Calculations on Co substituting for Pt in LaPtCu4 in P-6m2 (1 in 6) with DFT-r2SCAN yield a substitution energy of 2.1 eV.